When ZnSnSbP in Cc is calculated with the Bethe-Salpeter equation for an X-ray absorption spectrum (on r²SCAN's bands), the X-ray absorption cross section at the first maximum of the phosphorus K edge from the Bethe–Salpeter equation is 0.24 Mb.